Calculated properties

formula & symmetry & case & functional & remark & heat of formation [eV per atom] & measured \\
\hline
Dy2Co3Ga9 intermetallic & Cmcm, no. 63 & - & PBE & - & -0.48 & - \\
ZnTiAg2 intermetallic & Fm-3m, no. 225 & - & PBE & - & -0.01 & - \\
cesium hexaiodotellurate(IV) (Cs2TeI6) & Fm-3m, no. 225 & - & PBEsol & - & -1.06 & - \\
Au5Sn intermetallic & R32, no. 155 & - & PBEsol & doubtful: it includes the strain energy of another functional's geometry & -0.06 & formation enthalpy = -34.8 kJ/mol (ζ′, hcp) \\
calcium strontium tin oxide CaSrSn2O6 & Amm2, no. 38 & - & MACE-MPA-0+D3(BJ) (machine-learned potential) & - & -2.42 & - \\
indium gallium germanide In10GaGe & C2, no. 5 & - & AM05 & - & 0.05 & - \\
platinum nickel germanide PtNi3Ge4 & P4/mmm, no. 123 & - & PBE & doubtful: it includes the strain energy of another functional's geometry & -0.05 & - \\
Sr6SiGeO2 & Pmma & Pmma order with 67% unlike pairs & MACE-MPA-0 (machine-learned potential) & - & -1.43 & - \\
potassium barium iodide KBaI3 & R-3, no. 148 & - & r2SCAN & - & -2.04 & - \\
MnFeCoGa intermetallic & F-43m, no. 216 & - & PBEsol & - & -0.15 & - \\
MgZnO2 & Cm & Cm order with 44% unlike pairs & RPBE & - & -1.98 & - \\
In3Al3P3Sb2As & Aem2, no. 39 & - & r2SCAN & - & -0.41 & - \\
strontium copper gallium phosphide SrCuGaP2 & I-4m2, no. 119 & - & PBEsol & - & -0.58 & - \\
Nb2Si3C4Ge & R3m, no. 160 & - & LDA & - & 0.06 & - \\
copper thiogallate (CuGaS2) & P63/mmc, no. 194 & - & LDA & - & -0.47 & - \\
Al4TeSeS2 & P3m1, no. 156 & - & PBE+D3(BJ) & - & -0.64 & - \\
Zn3Mn & Pm-3m & - & SevenNet-0 (machine-learned potential) & not the ground state & 0.00 & - \\
Ga3Al2P2Sb3 & Cm & - & PET-OMat-S (machine-learned potential) & - & -0.25 & - \\
titanium iron oxide TiFe3O6 & R3, no. 146 & - & PBE & - & -1.76 & - \\
BaIn4Sn3 intermetallic & P4/mmm, no. 123 & - & SCAN & doubtful: it includes the strain energy of another functional's geometry & -0.23 & - \\
Mg2ZnSe2Te & Immm, no. 71 & - & PET-OMat-S (machine-learned potential) & - & -0.80 & - \\
hafnium niobium oxide HfNbO4 & P-4m2, no. 115 & - & BLYP & doubtful: it includes the strain energy of another functional's geometry & -3.02 & - \\
indium aluminum selenide InAlSe3 & R3c, no. 161 & - & PBE & - & -0.61 & - \\
CaHfPt2 intermetallic & Amm2, no. 38 & - & PET-OMAD-S (machine-learned potential) & - & -0.87 & - \\